Task: estimate the transition-state theory on PBEsol with r²SCAN+rVV10's prefactor result for a single Co adatom at an A step (with a square microfacet) of Al(111) (remark: the same calculation in r2SCAN+rVV10 missed its lab check on barriers; the adatom is metastable, as it's lower once it enters or rearranges the surface; the prefactor is assumed, and may be tenfold off).
Answer: push-out rate per path for descending the step at 25 °C 1.4e+08 s⁻¹, push-out rate per path for descending the step at 100 °C 1e+09 s⁻¹, push-out rate per path for descending the step at 250 °C 1.1e+10 s⁻¹ and push-out rate per path for descending the step at 400 °C 3.9e+10 s⁻¹

Q: What does ωB97M-V//r²SCAN+rVV10 give for the reaction O-Hf(C5H5)(NMe2)2* + NH2 → O-Hf(C5H5)(NMe2)(NMeCH2)* + NH3 (hydrogen abstraction by a radical; following O-H* + HfCp(NMe2)3 → O-Hf(C5H5)(NMe2)2* + HNMe2; the grafted Hf is bonded to one O of the surface) on α-cristobalite SiO2(101) with 4.9 single silanols per nm² (1.63 nm² cell) (remark: not checked against measurements)?
A: The adsorption energy before reaction, E(adsorbed) − E(separated) is -0.15 eV, the overall reaction energy, from separated reactants to separated products is -0.77 eV, the reaction energy for the lowest-energy site found, between separated reactants and separated products is -0.80 eV, the product-complex energy relative to the separated reactants (products adsorbed, not yet desorbed) is -1.02 eV and the energy cost of desorbing the gaseous product from the surface is 0.25 eV.

Task: estimate the transition-state theory on RPBE result for a single Mo adatom on one layer of pseudomorphic Ru on Cu(111) (remark: not checked against measurements; the search for paths was incomplete; a saddle lies slightly off the traced path; the adatom is partly embedded, or the surface buckles under it; the added element's arrangement is assumed; the prefactor is assumed, and may be tenfold off).
Answer: site-to-site jump frequency per path along the easiest direction at 25 °C 2.7e+08 s⁻¹, site-to-site jump frequency per path along the easiest direction at 100 °C 2.5e+09 s⁻¹, site-to-site jump frequency per path along the easiest direction at 250 °C 3.6e+10 s⁻¹ and site-to-site jump frequency per path along the easiest direction at 400 °C 1.6e+11 s⁻¹

Q: What does transition-state theory on r²SCAN-D4//PBE0-D3(BJ) give for the gas-phase reaction SbH2(NCO) → SbH + HNCO (remark: not checked against measurements; the products need a change of spin)?
A: The log10(k∞/s⁻¹) at 200 °C is -7.5, the log10(k∞/s⁻¹) at 300 °C is -3.8 and the log10(k∞/s⁻¹) at 400 °C is -1.2.

Q: What does r²SCAN+rVV10//rev-vdW-DF2 give for the (130) surface plane of zirconium disilicide (ZrSi₂) (Cmcm) (outer planes as cut: Si/Zr/Si/Si at depths of 0.0/0.2/0.3/1.2 Å, axes: 3.7 × 14.8 × 3.7 Å) (remark: not checked against measurements)?
A: The work function is 4.3 eV.
Experiment gives ZrSi2 (Cmcm) a work function of 3.9 eV (approximate mid-value of reported values).

Task: estimate the harmonic transition-state theory on optB88-vdW//rev-vdW-DF2 result for the reaction dmap* → CH3N(CH3)CH2C(CH3)O* + H* on Al/Ni-terminated NiAl(110) (dmap: 1-dimethylamino-2-propoxide) (remark: the same calculation in rev-vdW-DF2 missed its lab check on barriers).
Answer: base-10 logarithm of the forward reaction rate constant in s⁻¹ at 200 °C 0.6, base-10 logarithm of the forward reaction rate constant in s⁻¹ at 300 °C 2.8, base-10 logarithm of the forward reaction rate constant in s⁻¹ at 400 °C 4.3 and common logarithm of the rate constant of the back reaction in s⁻¹ per site, at 300 °C and unit coverages 7.7

Q: What does HSE06 on r²SCAN geometries give for an In atom (bonded to 5 O; 2.82 Å from the defect) at an O vacancy (charge +2; the missing O was bonded to 4 In; nearest metals In at 2.1 Å, In at 2.2 Å, In at 2.4 Å, In at 2.8 Å and In at 3.6 Å) in amorphous In-Zn oxide (In:Zn = 5:1) (remark: such values missed their lab check, which had only other elements; a learned potential made the glass; the sign means little, as η is near 1)?
A: The quadrupole coupling constant C_Q of ¹¹⁵In is 87 MHz.

Task: estimate the LC-ωPBE-D3(BJ)/SMD//B3LYP-D4 result for the formation of SiF(ONH₂)(OSiH₃)₂ and SiH₃(OH) from SiF(OSiH₃)₃ and NH₂OH in aqueous solution (in pure water, 1 M undissociated molecules, continuum solvation only) (remark: checked against only a few measurements).
Answer: free energy of reaction ΔG_r (T = 25 °C) 24.5 kJ/mol

Q: What does r²SCAN+rVV10 give for a short-circuited Pt(111)/wurtzite Al₀.₆₇Sc₀.₃₃N(0001)/Pt(111) capacitor (8 cation planes thick, ordered alloy with zigzag chains of the rarer cation, fcc Pt strained to fit the film, abrupt single-domain model, with 1/3 N added for each outermost cation at its top interface, polarized away from the top interface, at the interface that the polarization points away from) (remark: not checked against measurements)?
A: The areal density of N-N bonds is 3.6 per nm², the shortest length of N-N bonds is 1.36 Å and the mean length of N-N bonds is 1.36 Å.

Task: estimate the r2SCAN result for an In atom (bonded to 6 O; 2.69 Å from the defect) at interstitial H (charge -1; as a hydroxyl; nearest metals In at 2.5 Å, In at 2.7 Å, Zn at 2.8 Å, Zn at 2.8 Å and In at 2.9 Å) in a-In–Ga–Zn–O with cation ratio In:Ga:Zn = 2:1:1 (remark: such values missed their lab check, which had only other elements; a learned potential made the glass; the structure isn't a minimum in HSE06; metals trap two of the electrons, and in HSE06 such forms are almost never as stable as charge +1; includes a lasting rearrangement of the glass).
Answer: quadrupole coupling constant C_Q of ¹¹⁵In 154 MHz and electric-field-gradient (EFG) asymmetry η 0.85

Task: estimate the ωB97M(2)//PBE0-D3(BJ) result for the gas-phase reaction CoCp2 → Co + [CH]1[CH][CH][CH]([CH]2[CH][CH][CH][CH]2)[CH]1 (remark: the same calculation in ωB97M-V missed its lab check on main-group barriers; the saddle lies below the separated products; a ground state's spin is unsure; a bond opens before this saddle, over an unknown barrier; the products need a change of spin).
Answer: activation enthalpy at 298 K (one step) 316.9 kJ/mol

Q: What does r²SCAN ΔSCF on r²SCAN+rVV10 geometries give for a C atom (in C5H13O2Si; bonded to 2 H, C and Si) of the adsorbed product of the step Si-H* + Si(nPr)(OMe)3 → Si-Si(nPr)(OMe)2* + MeOH on dimerized Si(100) (2×1) with a monolayer of H, one on each dimer atom (at a coverage of 0.85/nm²) (remark: its lab check passed, but had no case like this; the product may have lower forms)?
A: The C 1s XPS binding energy referred to the vacuum level of the surface before adsorption and calibrated to a single measured peak is 288.84 eV.

Q: What does RPBE on rescaled r²SCAN geometries give for a free-standing (101̄0) slab, 1.88 nm thick, of ruthenium (Ru) (P6₃/mmc) (16 atomic planes, both surfaces ending in Ru 0.78 Å above the adjacent plane as cut) (remark: functionals differ widely on its moments)?
A: The Fermi-level DOS per atom is 1.06 states/(eV atom).

Q: What does transition-state theory on rev-vdW-DF2//r²SCAN+rVV10 give for the reaction C6H5S* + H2O → PhSH + OH* at a full inhibitor layer of benzenethiol (bound by PhSH + OH* → C6H5S* + H2O; 4.2 per nm²) on a-HfO₂ with a surface OH coverage of 6.7 per nm² (lateral cell area 1.19 nm², under 10 Pa of gas) (remark: r2SCAN+rVV10 missed its lab check on layers' densities and losses; a higher saddle may lie on the way; an unconfirmed saddle; one patch of a glass that a learned potential made; the top comes before the co-reactant splits; with estimated vibrations)?
A: The E_a(from adsorbed state, 250 °C) in the Arrhenius rate law is 1.30 eV, the log10 of the first-order rate constant for reaction of the adsorbed species, in s⁻¹, at 250 °C is 2.7, the log10 of the backward rate constant (s⁻¹) at 250 °C is 3.3 and the log10 of the reaction probability at 250 °C is -5.4.

Q: What does HSE06 + Boltzmann transport with a constant mean free path give for Sn₂Cu₂Sr (C2/m) (r²SCAN geometry, b < c < a setting) (remark: the same calculation in r2SCAN missed its lab check)?
A: The ordinary Hall coefficient R_0 in the weak-field limit at 295 K, averaged over directions (negative for electron-like carriers) is 2.26 ×10⁻¹⁰ m³/C.

Task: estimate the HSE06 on r²SCAN geometries result for an O atom (bonded to 2 In and 2 Zn; 3.81 Å from the defect) at an O vacancy holding two H (charge +2; as one H on metal and a hydroxyl; the missing O was bonded to 2 In and 2 Zn; nearest metals Zn at 1.8 Å, Zn at 2.3 Å, In at 2.5 Å, In at 2.6 Å and Zn at 2.8 Å) in amorphous In-Zn oxide (In:Zn = 1:3) (remark: such values missed their lab check; a learned potential made the glass).
Answer: ¹⁷O quadrupole coupling constant (C_Q) 2.15 MHz

Task: estimate the B2GP-PLYP-D3(BJ)//ωB97X-D3(BJ) result for gaseous WF3(NH2) (name: amidotrifluorotungsten).
Answer: ΔE_elec(triplet − singlet) 0.32 eV

Q: What does r2SCAN give for F_O in amorphous In-Ga-Zn-O (In:Ga:Zn = 4:2:3) (remark: a learned potential made the glass; not checked against measurements; the sites that gave a value needn't be typical)?
A: The std. dev. of ΔE_r among sites (O vacancy filling, reactant ½F₂, charge state +2 to +1, Fermi level at the CB minimum) is 0.29 eV.

Q: What does HSE06 (partly with r²SCAN force constants) + T-matrix and Boltzmann transport give for Al_Ga in β-gallium oxide (C2/m) (neutral defect on the tetrahedral Ga site, concentration 1 × 10²⁰ cm⁻³, directionally averaged) (remark: the same calculation in r2SCAN missed its lab check)?
A: The lattice thermal conductivity at 300 K with defect scattering from the mass difference only is 15.8 W/m-K and the phonon thermal conductivity at 300 K with defect-induced force-constant changes but no mass difference is 16.1 W/m-K.

Task: estimate the rev-vdW-DF2 result for BHBr₂* → BBr₂* + H* on W(110).
Answer: B-H separation at the saddle point for the dissociating bond 1.98 angstrom, transition-state imaginary-mode wavenumber with immobile slab atoms, sign dropped 767 cm^-1, net Bader charge on the adsorbate in the activated complex -0.95 e and E_ZPE(TS) − E_ZPE(IS) -0.12 eV

Q: What does LAK on r²SCAN geometries give for an O atom (bonded to 1 In and 2 Ga; 3.22 Å from the defect) at interstitial H (charge +1; as a hydroxyl; nearest metals Ga at 2.3 Å, Zn at 2.5 Å, Ga at 2.5 Å, Ga at 2.5 Å and Zn at 2.8 Å) in a-In–Ga–Zn–O with cation ratio In:Ga:Zn = 1:4:1 (remark: such values missed their lab check; a learned potential made the glass; the sign means little, as η is near 1)?
A: The ¹⁷O quadrupole coupling constant (C_Q) is 4.20 MHz.

Task: estimate the DD-PBE0 on HSE06 geometries result for the (Hᵢ + Va_Al) complex in alpha-alumina (charge -1, spin 1/2, about C1 symmetry, nucleus: O with 3 Al at 1.78 to 1.86 Å and 1 H at 2.04 Å, 3.14 Å from the atom with the most spin).
Answer: isotropic part of the ¹⁷O hyperfine tensor -3.01 MHz, A_dip(¹⁷O) (A∥ = A_iso + 2A_dip) -2.22 MHz, e²qQ/h for ¹⁷O -1.85 MHz and integrated spin magnetization in the atom's Voronoi volume 0.011 electrons

Q: What does rev-vdW-DF2 give for an ordered monolayer of the alcohol C10H5F17O (R-OH → RO* + H*, R = 1H,1H,2H,2H-perfluorodecyl, H* on a surface anion) on bare Cu2O(111) (2.15 molecules per nm², 2 per cell) (remark: not checked against measurements; a non-stoichiometric surface may be more stable; protons moved, so the layer isn't quite the equation's product; includes a rearrangement of the surface)?
A: The ΔE_rxn per molecule (vs uncoated surface + gas, negative if favourable) is -1.71 eV and the ΔE_rxn per unit area (vs uncoated surface + gas, negative if exothermic) is -3.7 eV/nm².

Q: What does scalar-relativistic r²SCAN give for an isolated system of one neutral phosphorus atom and one neutral cobalt atom (lowest electronic state found, classical scattering, repulsive part of the potential, vs. center-of-mass energy) (remark: not checked against measurements)?
A: The elastic momentum-transfer cross section Q_m at 100 eV is 2.82 Å², the elastic momentum-transfer cross section Q_m at 300 eV is 1.74 Å², the elastic momentum-transfer cross section Q_m at 1000 eV is 0.882 Å² and the elastic momentum-transfer cross section Q_m at 3000 eV is 0.410 Å².